1. CdTe (F-43m) at a substitutional N doping level of 2.3×10²⁰ cm⁻³ (Te-site dopant fraction x = 1.56%), ordered neutral dopants, lattice constants fixed at pristine r2SCAN+rVV10 values: r2SCAN (remark: the same calculation in HSE06 missed its lab check) change from spin-orbit coupling in the optical effective mass (undoped host with as many holes in rigid bands) 2 %
2. substitutionally Al-doped MgZnO2 (Pmc21, 12.5% of Zn sites, 2.6×10²¹ cm⁻³), ordered alloy, neutral dopants in a periodic supercell, undoped r2SCAN lattice parameters: r2SCAN (remark: the same calculation in HSE06 missed its lab check) change from spin-orbit coupling in the optical effective mass (undoped host with as many electrons in rigid bands) 0.0 %
3. AlAs (F-43m) at a substitutional S doping level of 3.4×10²⁰ cm⁻³ (As-site dopant fraction x = 1.56%), host at its undoped r2SCAN lattice constants, with an ordered array of neutral impurities: r2SCAN (remark: the same calculation in HSE06 missed its lab check) change from spin-orbit coupling in the optical effective mass (undoped host with as many electrons in rigid bands) 0.0 %
4. CdTe (F-43m) at a substitutional As doping level of 4.5×10²⁰ cm⁻³ (Te-site dopant fraction x = 3.12%), ordered neutral dopants, lattice constants fixed at pristine r2SCAN+rVV10 values: r2SCAN (remark: the same calculation in HSE06 missed its lab check) change from spin-orbit coupling in the optical effective mass (undoped host with as many holes in rigid bands) 8 %